compound, system, theory, remark, workfunction [eV]
W₂NbS₆, "2D form, -2.4% uniaxial strain along the shortest lattice vector", LDA, -, 5.99
MoVSe₄, 2D form, PBE, -, 5.44
Ti₂GeO₂, "2D form, at the lattice parameters of V₂GeO₂", WC, -, 5.44
VWS2Se2, sheet, PBE, doubtful: this method may have relaxed the cell to another structure than the given one, 5.25
TiSn₂S₃Se₃, 2D form, PBEsol, doubtful, 5.79
NbVS₄, "2D form, biaxially strained in plane by +4%", optB86b-vdW, doubtful, 6.16
GeIn2Te4, "sheet, +1.5% biaxial strain in its plane", PBEsol, -, 5.23
WSnS₂Se₂, 2D form, PBE, -, 5.72
WZrS4, "sheet, on the lattice of WMoS4", PBEsol, -, 5.33
HfSTe, "sheet, -0.5% biaxial strain in its plane", PBEsol, doubtful, 4.82
HfSnS2Se2, "sheet, -2% uniaxial strain in its plane, at right angles to a shortest lattice vector", RPBE, doubtful, 5.95
MoNbSe₄, "2D form, biaxially strained in plane by +2.25%", LDA, -, 5.82
ReSSe, 2D form, PBEsol, -, 4.25
ZrTiSe₂Te₂, 2D form, HSE06, doubtful: this k-mesh is coarse for a metal, 4.80
Ga₂Hg₂SSe₃, "2D form, at the lattice parameters of In₂Ga₂SSe₃", HSE06, doubtful: this k-mesh is coarse for a metal, 6.41
GaIn₂Se₄, 2D form, PBE+D3(BJ), doubtful, 4.08